Simulation summary

crystal  space group  theory  bulk modulus B0 [GPa]
ZnPbSeTe  P2/m  PET-OMat-S (machine-learned potential)  45
Ca3HgO  Pm-3m  GGA-PBEsol  55
AgIn5  P4/mmm  PET-OMAD-S (machine-learned potential)  46
MgSr3O  Pm-3m  PET-OMat-S (machine-learned potential)  32